DFT results

Formula; Space group; Functional; Maximum ρλ over the transport axes [×10⁻¹⁶ Ω m²]
Ho2Pd2Pb; P4/mbm, tetragonal; DFT-r2SCAN; 19.0
Y2AsO; R-3m, rhombohedral; DFT-r2SCAN; 20.9
MnCuAu2; I4/mmm; DFT-r2SCAN; 11.6
La4As2PTe; P2/m, monoclinic; r2SCAN+rVV10; 33.8